DFT results

DFT (PBEsol) run on Sr2PbSnO6 (space group P21/c, No. 14), neutral tin vacancy, 40 atoms per supercell finished: calculated largest eigenvalue gap in the neighborhood of the Fermi level = 1.363 eV, calculated energy gap between occupied and unoccupied states = 0.000 eV
evGW0@r2SCAN run on Sr3CaAu2P2 (space group Cm, No. 8) finished: calculated band gap = 1.11 eV
HSE06 hybrid DFT run on Tl4InBr5 (110) (space group I4/m, No. 87), 22.0 Å slab finished: calculated band gap = 2.71 eV
PET-OMat-S (machine-learned potential) run on GaAlTe3 (space group Cc, No. 9) finished: V/N = 33.1 Å³/atom